formula; case; method; remark; r_min(E = 1000 eV) [angstrom]; r_min(E = 3000 eV) [angstrom]
aluminum–krypton neutral-atom pair in isolation; lowest state found, head-on (180° c.m. scattering), c.m. energies; scalar-relativistic MP2; not checked against measurements; 0.4965; 0.3239